[r2SCAN] amorphous InGaZnO₄ quenched at 270 K/ps, In atom (bonded to 6 O; 3.90 Å from the defect) at an O vacancy holding one H (charge -1; as H on metal; the missing O was bonded to 1 In, 1 Ga and 2 Zn; nearest metals Zn at 1.7 Å, Zn at 1.8 Å, Ga at 1.8 Å, In at 2.6 Å and Zn at 3.3 Å) (remark: such values missed their lab check, which had only other elements; a learned potential made the glass; it may ionize in a larger cell; metals trap two of the electrons, and in HSE06 such forms are almost never as stable as charge +1): ¹¹⁵In quadrupole coupling C_Q (eQV_zz/h) = -149 MHz, electric-field-gradient (EFG) asymmetry η = 0.65
[LAK on r2SCAN geometries] a-In-Ga-O (cation ratio In:Ga = 3:1), In atom (bonded to 5 O; to 6 O without the defect; 2.50 Å from the defect) at an O vacancy (charge +2; the missing O was bonded to 4 In and 1 Ga; nearest metals Ga at 2.2 Å, In at 2.2 Å, In at 2.4 Å, In at 2.5 Å and In at 2.6 Å) (remark: such values missed their lab check, which had only other elements; a learned potential made the glass; includes a lasting rearrangement of the glass): ¹¹⁵In quadrupole coupling C_Q (eQV_zz/h) = -67 MHz
[LAK on r2SCAN geometries] amorphous In-Zn oxide (In:Zn = 1:3), In atom (bonded to 4 O; to 5 O without the defect; 2.46 Å from the defect) at an O vacancy holding two H (charge +2; as one H on metal and a hydroxyl; the missing O was bonded to 2 In and 2 Zn; nearest metals Zn at 1.8 Å, Zn at 2.3 Å, In at 2.5 Å, In at 2.6 Å and Zn at 2.8 Å) (remark: such values missed their lab check, which had only other elements; a learned potential made the glass): ¹¹⁵In quadrupole coupling C_Q (eQV_zz/h) = -152 MHz
[HSE06 on r2SCAN geometries] amorphous In-Ga-Zn-O (In:Ga:Zn = 4:1:1), In atom (neighbours O at 2.13, 2.14, 2.16 and 2.17 Å; H at 1.84 Å; nearest metal In at 3.17 Å; 1.84 Å from the defect) at an O vacancy holding two H (charge 0; as two H on metals; the missing O was bonded to 4 In; nearest metals In at 2.2 Å, In at 2.2 Å, In at 2.2 Å, In at 2.3 Å and In at 3.7 Å) (remark: such values missed their lab check, which had only other elements; a learned potential made the glass; includes a lasting rearrangement of the glass): ¹¹⁵In quadrupole coupling C_Q (eQV_zz/h) = 270 MHz, electric-field-gradient (EFG) asymmetry η = 0.55
[r2SCAN] glassy In₂O₃, In atom (bonded to 5 O; 3.33 Å from the defect) at an O vacancy holding two H (charge 0; as two H on metals; the missing O was bonded to 4 In; nearest metals In at 2.1 Å, In at 2.4 Å, In at 2.7 Å, In at 2.8 Å and In at 3.5 Å) (remark: such values missed their lab check, which had only other elements; a learned potential made the glass; includes a lasting rearrangement of the glass): ¹¹⁵In quadrupole coupling C_Q (eQV_zz/h) = -277 MHz, electric-field-gradient (EFG) asymmetry η = 0.61
[LAK on r2SCAN geometries] amorphous In-Ga-Zn-O (In:Ga:Zn = 2:2:1), In atom (with a share of the trapped electrons; neighbours O at 2.13, 2.22 and 2.32 Å; nearest metal In at 2.77 Å; 4.4 Å from the defect) at interstitial H (charge -1; as a hydroxyl; nearest metals In at 2.5 Å, In at 2.7 Å, Ga at 2.8 Å, In at 2.8 Å and In at 2.9 Å) (remark: such values missed their lab check, which had only other elements; a learned potential made the glass; metals trap two of the electrons, and in HSE06 such forms are almost never as stable as charge +1): ¹¹⁵In quadrupole coupling C_Q (eQV_zz/h) = -336 MHz, electric-field-gradient (EFG) asymmetry η = 0.43
[r2SCAN] amorphous In-Ga-Zn-O (In:Ga:Zn = 4:2:3), In atom (bonded to 4 O; 3.91 Å from the defect) at interstitial H (charge -1; as a hydroxyl; nearest metals Zn at 2.4 Å, Zn at 2.6 Å, Ga at 2.7 Å, In at 2.8 Å and In at 2.8 Å) (remark: such values missed their lab check, which had only other elements; a learned potential made the glass; metals trap two of the electrons, and in HSE06 such forms are almost never as stable as charge +1): ¹¹⁵In quadrupole coupling C_Q (eQV_zz/h) = -300 MHz, electric-field-gradient (EFG) asymmetry η = 0.84
[LAK on r2SCAN geometries] amorphous In-Ga-Zn oxide (In:Ga:Zn = 3:2:1), In atom (bonded to 5 O at 2.00 to 2.51 Å), defect-free, quenched sample 1 (remark: such values missed their lab check, which had only other elements; a learned potential made the glass): ¹¹⁵In quadrupole coupling C_Q (eQV_zz/h) = -338 MHz
[HSE06 on r2SCAN geometries] amorphous In-Ga-Zn-O (In:Ga:Zn = 2:1:2), In atom (bonded to 6 O; 3.56 Å from the defect) at an O vacancy holding one H (charge +1; as H on metal; the missing O was bonded to 1 In, 1 Ga and 2 Zn; nearest metals Zn at 2.0 Å, Zn at 2.0 Å, Ga at 2.2 Å, In at 2.9 Å and Zn at 3.1 Å) (remark: such values missed their lab check, which had only other elements; a learned potential made the glass; includes a lasting rearrangement of the glass): ¹¹⁵In quadrupole coupling C_Q (eQV_zz/h) = 245 MHz
[r2SCAN] amorphous In-Ga-Zn-O (In:Ga:Zn = 3:1:1), In atom (bonded to 5 O; 2.69 Å from the defect) at an O vacancy holding two H (charge 0; as two H on metals; the missing O was bonded to 3 In and 1 Ga; nearest metals Ga at 1.8 Å, In at 2.3 Å, In at 2.7 Å, In at 2.7 Å and In at 3.4 Å) (remark: such values missed their lab check, which had only other elements; a learned potential made the glass; the sign means little, as η is near 1): ¹¹⁵In quadrupole coupling C_Q (eQV_zz/h) = -374 MHz, electric-field-gradient (EFG) asymmetry η = 0.90
[LAK on r2SCAN geometries] amorphous In-Ga-Zn-O (In:Ga:Zn = 2:1:1), In atom (bonded to 6 O at 2.11 to 2.53 Å), quenched structure 1, no defects (remark: such values missed their lab check, which had only other elements; a learned potential made the glass): ¹¹⁵In quadrupole coupling C_Q (eQV_zz/h) = -174 MHz
[r2SCAN] amorphous In-Ga-Zn-O (In:Ga:Zn = 3:1:2), In atom (bonded to 6 O at 2.12 to 2.27 Å), quenched structure 7, no defects (remark: such values missed their lab check, which had only other elements; a learned potential made the glass; the sign means little, as η is near 1): ¹¹⁵In quadrupole coupling C_Q (eQV_zz/h) = -122 MHz, electric-field-gradient (EFG) asymmetry η = 0.93
[LAK on r2SCAN geometries] amorphous In-Ga-Zn-O (In:Ga:Zn = 10:1:1), In atom (bonded to 6 O; 2.82 Å from the defect) at interstitial H (charge +1; as a hydroxyl; nearest metals Zn at 2.2 Å, In at 2.6 Å, In at 2.7 Å, In at 2.8 Å and In at 2.9 Å) (remark: such values missed their lab check, which had only other elements; a learned potential made the glass): ¹¹⁵In quadrupole coupling C_Q (eQV_zz/h) = -254 MHz
[r2SCAN] amorphous In-Ga-Zn-O (In:Ga:Zn = 2:1:3), In atom (bonded to 6 O at 2.10 to 2.61 Å), quenched structure 1, no defects (remark: such values missed their lab check, which had only other elements; a learned potential made the glass; the sign means little, as η is near 1): ¹¹⁵In quadrupole coupling C_Q (eQV_zz/h) = -147 MHz, electric-field-gradient (EFG) asymmetry η = 0.90
[LAK on r2SCAN geometries] amorphous In-Ga-Zn-O (In:Ga:Zn = 2:3:1), In atom (bonded to 5 O at 2.04 to 2.25 Å), quenched structure 2, no defects (remark: such values missed their lab check, which had only other elements; a learned potential made the glass): ¹¹⁵In quadrupole coupling C_Q (eQV_zz/h) = 154 MHz
[r2SCAN] a-In-Zn-O (cation ratio In:Zn = 2:1), In atom (bonded to 5 O; 3.60 Å from the defect) at an O vacancy holding two H (charge 0; as two H on metals; the missing O was bonded to 4 In; nearest metals In at 2.1 Å, In at 2.2 Å, In at 2.7 Å, In at 3.0 Å and In at 3.5 Å) (remark: such values missed their lab check, which had only other elements; a learned potential made the glass; the structure isn't a minimum in HSE06): ¹¹⁵In quadrupole coupling C_Q (eQV_zz/h) = 360 MHz, electric-field-gradient (EFG) asymmetry η = 0.46
[LAK on r2SCAN geometries] amorphous In-Ga-Zn-O (In:Ga:Zn = 5:1:6), In atom (with a share of the trapped electrons; neighbours O at 2.14, 2.17, 2.19 and 2.46 Å; nearest metal Zn at 2.54 Å; 1.52 Å from the defect) at an O vacancy (charge 0; the missing O was bonded to 1 In and 3 Zn; nearest metals In at 1.5 Å, Zn at 1.5 Å, Zn at 2.4 Å, Zn at 2.9 Å and In at 3.5 Å) (remark: such values missed their lab check, which had only other elements; a learned potential made the glass; it may ionize in a larger cell): ¹¹⁵In quadrupole coupling C_Q (eQV_zz/h) = -182 MHz, electric-field-gradient (EFG) asymmetry η = 0.56
[LAK on r2SCAN geometries] a-In-Ga-O (cation ratio In:Ga = 1:1), In atom (bonded to 6 O; 3.68 Å from the defect) at interstitial H (charge +1; as a hydroxyl; nearest metals Ga at 2.4 Å, In at 2.7 Å, In at 2.8 Å, Ga at 3.1 Å and Ga at 3.3 Å) (remark: such values missed their lab check, which had only other elements; a learned potential made the glass): ¹¹⁵In quadrupole coupling C_Q (eQV_zz/h) = 255 MHz
[r2SCAN] a-In-Zn-O (cation ratio In:Zn = 5:1), In atom (bonded to 5 O; 3.26 Å from the defect) at interstitial H (charge +1; as a hydroxyl; nearest metals Zn at 2.6 Å, In at 2.7 Å, Zn at 2.8 Å, In at 2.9 Å and In at 3.2 Å) (remark: such values missed their lab check, which had only other elements; a learned potential made the glass): ¹¹⁵In quadrupole coupling C_Q (eQV_zz/h) = -256 MHz, electric-field-gradient (EFG) asymmetry η = 0.85
[r2SCAN] amorphous In-Ga-Zn-O (In:Ga:Zn = 1:1:2), In atom (bonded to 5 O at 2.03 to 2.45 Å), quenched structure 6, no defects (remark: such values missed their lab check, which had only other elements; a learned potential made the glass): ¹¹⁵In quadrupole coupling C_Q (eQV_zz/h) = -250 MHz, electric-field-gradient (EFG) asymmetry η = 0.59